Within phonons alone in r2SCAN, at 300 K, CrB-type CaSi in Cmcm is found to have an electronic mean free path ℓ at T = 300 K calculated with r²SCAN of 9.4 nm. CuSnY in P63mc, hexagonal was studied in phonons alone in r2SCAN, at 300 K, where its electronic mean free path ℓ at T = 300 K calculated with r²SCAN equals 33.8 nm. ScMgAu2 in P4/mmm was studied in phonons alone in r2SCAN, at 300 K, where its electronic mean free path ℓ at T = 300 K calculated with r²SCAN equals 7.5 nm. BeGeHf in P63/mmc, hexagonal was studied in phonons alone in r2SCAN, at 300 K, where its electronic mean free path ℓ at T = 300 K calculated with r²SCAN equals 32.5 nm. B4NbTi in P6/mmm, hexagonal was studied in phonons alone in r2SCAN, at 300 K, where its electronic mean free path ℓ at T = 300 K calculated with r²SCAN equals 14.9 nm. OSc2 in I41/amd, tetragonal was studied in phonons alone in r2SCAN, at 300 K, where its electronic mean free path ℓ at T = 300 K calculated with r²SCAN equals 5.2 nm. Within phonons alone in r2SCAN, at 300 K, HoNiP in P63/mmc, hexagonal is found to have an electronic mean free path ℓ at T = 300 K calculated with r²SCAN of 6.5 nm. Within phonons alone in r2SCAN, at 300 K, Dy2IrAu in Fm-3m is found to have an electronic mean free path ℓ at T = 300 K calculated with r²SCAN of 8.4 nm.